{"formula": "hexagonal ordered AlSe0.5S0.5", "sg": "#187", "xc": "r2SCAN+D3(BJ)", "remark": "doubtful: it includes the strain energy of another functional's geometry", "formation energy [eV/atom]": -0.93}
{"formula": "tetragonal MgHfOs2C4", "sg": "#99", "xc": "GGA-PBE", "formation energy [eV/atom]": 0.36}